According to HSE, NaTl-type LiZn (space group Fd-3m) (r2SCAN structure) has a resistivity–mean free path product, constant-λ approximation of 8.41 ×10⁻¹⁶ Ω m².
At the LAK level, NiAs-type CuSn (remark: not checked against measurements) shows an a-axis ρ₀λ figure of merit in the constant-mean-free-path approximation of 9.12 ×10⁻¹⁶ Ω m², a ρλ along the c axis at constant λ of 10.6 ×10⁻¹⁶ Ω m² and a ρλ averaged over directions at constant λ of 9.57 ×10⁻¹⁶ Ω m².
At the HSE level, Bi2Nb3S6 (space group No. 193) (geometry optimized at the r²SCAN level) shows an a-axis ρ₀λ figure of merit in the constant-mean-free-path approximation of 28.2 ×10⁻¹⁶ Ω m², a ρλ along the c axis at constant λ of 56.7 ×10⁻¹⁶ Ω m² and a ρ×λ figure of merit (constant mean free path, from the isotropic average of the conductivity tensor) of 33.8 ×10⁻¹⁶ Ω m².
At the GGA-PBEsol level, YIrGe (space group No. 62) (geometry optimized at the r²SCAN level, axis convention b < a < c) shows an a-axis ρ₀λ figure of merit in the constant-mean-free-path approximation of 35.3 ×10⁻¹⁶ Ω m², a resistivity–mean free path product for transport along b, constant-λ approximation of 21.9 ×10⁻¹⁶ Ω m², a ρλ along the c axis at constant λ of 29.0 ×10⁻¹⁶ Ω m² and a ρ×λ figure of merit (constant mean free path, from the isotropic average of the conductivity tensor) of 27.6 ×10⁻¹⁶ Ω m².
According to HSE, SrAl2H2 (space group No. 164) (geometry optimized at the r²SCAN level) (remark: its Fermi surface is small, so slight doping could change this greatly) has an a-axis ρ₀λ figure of merit in the constant-mean-free-path approximation of 210 ×10⁻¹⁶ Ω m², a ρλ along the c axis at constant λ of 282 ×10⁻¹⁶ Ω m² and a ρ×λ figure of merit (constant mean free path, from the isotropic average of the conductivity tensor) of 230 ×10⁻¹⁶ Ω m².
At the HSE level, W3NiB3 (space group No. 63) (crystal structure from r²SCAN, cell edges a, b, c in order of increasing length) shows an a-axis ρ₀λ figure of merit in the constant-mean-free-path approximation of 16.7 ×10⁻¹⁶ Ω m², a resistivity–mean free path product for transport along b, constant-λ approximation of 13.2 ×10⁻¹⁶ Ω m², a ρλ along the c axis at constant λ of 15.2 ×10⁻¹⁶ Ω m² and a ρ×λ figure of merit (constant mean free path, from the isotropic average of the conductivity tensor) of 14.9 ×10⁻¹⁶ Ω m².
According to r²SCAN, C15 LaNi2 (space group Fd-3m) (r2SCAN structure) has a resistivity–mean free path product, constant-λ approximation of 15.8 ×10⁻¹⁶ Ω m².
At the r²SCAN level, hexagonal WC (space group P-6m2) (r2SCAN structure) shows an a-axis ρ₀λ figure of merit in the constant-mean-free-path approximation of 26.7 ×10⁻¹⁶ Ω m², a ρλ along the c axis at constant λ of 31.4 ×10⁻¹⁶ Ω m² and a ρ×λ figure of merit (constant mean free path, from the isotropic average of the conductivity tensor) of 28.1 ×10⁻¹⁶ Ω m².
At the r²SCAN + spin-orbit coupling level, AuCu3-type YPt3 (geometry optimized at the r²SCAN level) shows a resistivity–mean free path product, constant-λ approximation of 11.2 ×10⁻¹⁶ Ω m².
At the LAK level, LuCd3 (space group No. 63) (DFT-r2SCAN optimised structure, c_0 < a_0 < b_0) shows an a-axis ρ₀λ figure of merit in the constant-mean-free-path approximation of 22.9 ×10⁻¹⁶ Ω m², a resistivity–mean free path product for transport along b, constant-λ approximation of 17.0 ×10⁻¹⁶ Ω m², a ρλ along the c axis at constant λ of 11.2 ×10⁻¹⁶ Ω m² and a ρ×λ figure of merit (constant mean free path, from the isotropic average of the conductivity tensor) of 15.6 ×10⁻¹⁶ Ω m².
At the r²SCAN + spin-orbit coupling level, hexagonal Laves phase TaCr2 (geometry optimized at the r²SCAN level) shows an a-axis ρ₀λ figure of merit in the constant-mean-free-path approximation of 15.8 ×10⁻¹⁶ Ω m², a ρλ along the c axis at constant λ of 10.9 ×10⁻¹⁶ Ω m² and a ρ×λ figure of merit (constant mean free path, from the isotropic average of the conductivity tensor) of 13.7 ×10⁻¹⁶ Ω m².
At the r²SCAN + spin-orbit coupling level, BaPdAs2 (space group Cmcm) (r2SCAN structure, axes c < a < b) shows an a-axis ρ₀λ figure of merit in the constant-mean-free-path approximation of 21.0 ×10⁻¹⁶ Ω m², a resistivity–mean free path product for transport along b, constant-λ approximation of 70.1 ×10⁻¹⁶ Ω m², a ρλ along the c axis at constant λ of 16.1 ×10⁻¹⁶ Ω m² and a ρ×λ figure of merit (constant mean free path, from the isotropic average of the conductivity tensor) of 24.2 ×10⁻¹⁶ Ω m².
According to HSE, ZrPdSb (space group No. 62) (geometry optimized at the r²SCAN level, axis convention b < a < c) has an a-axis ρ₀λ figure of merit in the constant-mean-free-path approximation of 21.7 ×10⁻¹⁶ Ω m², a resistivity–mean free path product for transport along b, constant-λ approximation of 37.2 ×10⁻¹⁶ Ω m², a ρλ along the c axis at constant λ of 30.1 ×10⁻¹⁶ Ω m² and a ρ×λ figure of merit (constant mean free path, from the isotropic average of the conductivity tensor) of 28.3 ×10⁻¹⁶ Ω m².
At the GGA-PBEsol level, LaIr5 (space group P6/mmm) (r2SCAN structure) shows an a-axis ρ₀λ figure of merit in the constant-mean-free-path approximation of 9.40 ×10⁻¹⁶ Ω m², a ρλ along the c axis at constant λ of 5.63 ×10⁻¹⁶ Ω m² and a ρ×λ figure of merit (constant mean free path, from the isotropic average of the conductivity tensor) of 7.69 ×10⁻¹⁶ Ω m².
At the r²SCAN + spin-orbit coupling level, LaCuSb2 (space group No. 129) (geometry optimized at the r²SCAN level) (remark: without dispersion, so weakly bound layers or chains may lie too far apart) shows an a-axis ρ₀λ figure of merit in the constant-mean-free-path approximation of 16.3 ×10⁻¹⁶ Ω m², a ρλ along the c axis at constant λ of 143 ×10⁻¹⁶ Ω m² and a ρ×λ figure of merit (constant mean free path, from the isotropic average of the conductivity tensor) of 23.2 ×10⁻¹⁶ Ω m².
According to HSE, beta-LiPb (space group Pm-3m) (remark: not checked against measurements; the lattice has imaginary phonons at 295 K in one or more functionals) has a resistivity–mean free path product, constant-λ approximation of 8.40 ×10⁻¹⁶ Ω m².